{"compound": "Cu", "space_group": "Fm-3m", "system": "C-S pair (interstitial C and S on Cu's site), 108-site supercell", "method": "RPBE on rescaled r2SCAN geometries", "remark": "not checked against measurements", "E_bind for the most energetically favourable geometry found (positive if bound) [eV]": 0.110}
{"compound": "Al", "space_group": "Fm-3m", "system": "pair of substitutional Ti and P atoms on the Al sublattice, cell with 108 lattice sites, actual separation 4.66 Å, nominal site separation 4.88 Å, 2 mutual host neighbours", "method": "r2SCAN", "remark": "this method missed its lab check on indium's pairs in Cu and Ag", "Eb (positive if bound) [eV]": 0.040}